- La,Si-codoped t-Hf0.5Zr0.5O2 (P42/nmc) with 12.5% La and 6.25% Si on the cation sublattice and 3.12% of O sites vacant for charge compensation, σ = 0, single SQS configuration, Hf13Zr13La4Si2O62: r2SCAN (remark: the same calculation in r2SCAN+rVV10 missed its lab check; the tetragonal cell is distorted, and is tetragonal only on average) energy relative to the polar Pca21 phase -43.1 meV per formula unit
- ZrO2 in the tetragonal P42/nmc phase, variable-cell relaxation to zero stress: HSE06 on r2SCAN+rVV10 geometries (remark: the same calculation in r2SCAN+rVV10 missed its lab check) energy relative to the polar Pca21 phase 31.7 meV per formula unit
- W-doped t-Hf0.5Zr0.5O2 (P42/nmc) with 12.5% of cation sites substituted and 6.25% of cation sites vacant for charge compensation, σ = 0, single SQS configuration, Zr14Hf12W4O64: LDA (remark: the same calculation in r2SCAN+rVV10 missed its lab check; the polar phase is strongly distorted; the tetragonal cell is distorted, and is tetragonal only on average) energy relative to the polar Pca21 phase -25.7 meV per formula unit
- P42/nmc Hf0.5Zr0.5O2 containing 3.12 cation% Ca, compensating O vacancies on 1.56% and further uncompensated O vacancies on 1.56% of the O sites, σ = 0, single SQS configuration, Zr16Hf15CaO62: r2SCAN+rVV10 (remark: this method missed its lab check) energy relative to the polar Pca21 phase 30.6 meV per formula unit
- co-substituted antipolar Pbca-Hf0.5Zr0.5O2 with V at a cation fraction of 12.5% and N at an anion fraction of 6.25%, σ = 0, single SQS configuration, Hf14Zr14V4O60N4: r2SCAN+rVV10 (remark: not checked against measurements) energy relative to the polar Pca21 phase 18.0 meV per formula unit